Calculated properties

| formula | symmetry | system | method | remark | result |
|---|---|---|---|---|---|
| 4H-silicon carbide | P6₃mc, hexagonal | hydrogen in an interstitial position (Hᵢ) | r²SCAN | - | Bader charge of the H atom (defect charge +1) 0.16 e; Bader charge of the H atom (defect charge -1) -0.74 e |
| wz-CoO(0001) with 5.7 bridging OH nm⁻², as a model of the native oxide on cobalt | - | reaction MoCl5 → MoCl4* + Cl* at a full inhibitor layer of acetic acid (bound by AcOH + OH* → C2H3O2* + H2O; 5.7 per nm²), 1.40 nm² surface unit cell | r2SCAN+rVV10 | not checked against measurements; a higher saddle may lie on the way; from a constrained structure, not a true saddle; its electronic state is in doubt; the constraint may raise the top | transition-state energy (relative to the separated reactants) 1.45 eV; shift of the transition-state energy by the inhibitor (inhibited less uninhibited surface, each at its best site) 5.54 eV |
| purple gold (AuAl₂) | Fm-3m, cubic | nitrogen displaced off-center from the gold lattice site | GGA-PBEsol | not checked against measurements | formation energy relative to that of N's most stable site (extreme Au-rich limit, where a native defect costs no energy) 0.66 eV; formation energy relative to that of N's most stable site (extreme Al-rich limit, where a native defect costs no energy) 0.00 eV; formation energy relative to that of N's most stable site (chemical potentials midway between their two extremes) 0.00 eV |
| the gas-phase ion-pair formation e⁻ + Ta(NMe2) → Ta⁺ + NMe2⁻ + e⁻ | - | - | ωB97M-V//ωB97X-D3(BJ) | not checked against measurements; an atom's spin-orbit lowering may be too small | thermochemical threshold energy at 0 K 10.65 eV |
| isolated neutral Cl–Bi atom pair | - | lowest electronic state identified | scalar-relativistic r2SCAN | - | highest occupied orbital energy (1.3 Å apart) -3.90 eV; highest occupied orbital energy (1.4 Å apart) -3.97 eV; highest occupied orbital energy (1.5 Å apart) -4.05 eV; highest occupied orbital energy (1.6 Å apart) -4.16 eV; highest occupied orbital energy (1.8 Å apart) -4.44 eV; highest occupied orbital energy (2 Å apart) -4.78 eV |
| the reaction 11 Al(C2H5)3(g) + RuF5(g) → RuAl6(s) + 5 Al(C2H5)2F(g) + 23/2 C2H4(g) + 23/2 C2H6(g) | - | - | r2SCAN+rVV10//rev-vdW-DF2 | this method missed its lab check, putting depositions too far uphill | electronic reaction energy -11.69 eV; reaction free energy with each gas at 1 bar (200 °C) -21.68 eV; reaction free energy with each gas at 1 bar (300 °C) -23.65 eV; reaction free energy with each gas at 1 bar (400 °C) -25.55 eV |
| amorphous Si3N4 with 4.3 NH2 and 4.3 NH per nm² | - | reaction NH2* + EtOH → OEt* + NH3 (EtOH = ethanol), 1.16 nm² cell, gas at 10 Pa | transition-state theory on HSE06-D3(BJ)//r2SCAN+rVV10 | r2SCAN+rVV10 missed its lab check on sticking probabilities; its edge-sharing tetrahedra may be unusually reactive; one patch of a glass that a learned potential made; the slab has a lower form; with estimated vibrations | log10 of the rate constant of the reaction from the adsorbed state in s⁻¹ (250 °C) -5.1 |
| Ge(111) surface covered with adsorbed hydrogen | - | reaction Si3H8(g) + H* → SiH3* + Si2H6(g) (exchange with a surface group; the two bonds swap partners) at a surface Ge atom, surface cell area 1.25 nm² | rev-vdW-DF2//r2SCAN+rVV10 | not checked against measurements | activation barrier (from the adsorbed state) 1.93 eV; transition-state energy (relative to the separated reactants) 1.62 eV; reverse barrier (from the adsorbed products) 2.23 eV; overall barrier (largest rise from any state to a later one, desorption included) 1.93 eV |
| an O vacancy in amorphous In-Ga oxide (In:Ga = 2:1) | - | 180-atom sample no. 7 | r2SCAN + transition-state theory | a learned potential made the glass; not checked against measurements; corrected for the glass's own relaxation | activation energy of the defect's diffusivity (charge +2, 100 to 400 °C) 1.20 eV; log10 of the diffusivity's Arrhenius prefactor in cm²/s (charge +2, 100 to 400 °C) -1.3 |
| hydrogen-free silicon oxycarbide glass with 9 atomic percent carbon (simulated as Si₄₂C₁₀O₆₄) | - | reaction Si-C + NH3 → Si-NH2 + H-C of one molecule with one Si-C bond, mean from a sample of 3 typical bonds | PBE0-D3(BJ) on r2SCAN+rVV10 geometries | the same calculation in r2SCAN+rVV10 missed its lab check on reaction energies; the glass is a bond-switching model | reaction energy (from the free gas and the empty glass, negative if favourable) 0.93 eV |
| Hf(OMe)4 adsorbed on TiN(111), with a full layer of O in the places of the next N | - | non-dissociative adsorption, θ = 1.08 nm⁻² | r2SCAN+rVV10 | not checked against measurements; an idealized termination; counts from the monomer, though the vapour can be largely dimers; at best metastable, as a reacted form is lower in r2SCAN+rVV10; a bond of the surface opens | adsorption energy (negative if bound) -1.60 eV |
| gas-phase reaction Zn(OEt)2 + HF → ZnF(OEt) + EtOH | - | - | transition-state theory on r2SCAN-D4//PBE0-D3(BJ) | not checked against measurements; the saddle lies below the separated products; the reactants first form a complex; the barrier from the reactants' complex may be much higher; at the collision or kT/h limit | log10 of the rate per molecule in s⁻¹ under 100 Pa of the co-reactant (300 °C) 6.9 |